Computed values

amorphous SiO2 surface bearing 4.1 OH groups per nm², reaction O-H* + O-Mn(EtCp)* → (O)2Mn* + EtCpH (later ligand exchange; following O-H* + Mn(EtCp)2 → O-Mn(EtCp)* + EtCpH; the grafted Mn is bonded to one O and one OH of the surface), lateral cell area of 1.45 nm²
functional: transition-state theory on HSE06-D3(BJ)//r2SCAN+rVV10
remark: r2SCAN+rVV10 missed its lab check on barriers; one patch of a glass that a learned potential made; the products lie above the transition state; the reference surface isn't in its lowest form
log10 of the rate constant of crossing the barrier in s⁻¹ (from the start of the path, 100 °C): 8.0
log10 of the rate constant of crossing the barrier in s⁻¹ (from the start of the path, 200 °C): 8.9
log10 of the rate constant of crossing the barrier in s⁻¹ (from the start of the path, 300 °C): 9.4
log10 of the rate constant of crossing the barrier in s⁻¹ (from the start of the path, 400 °C): 9.8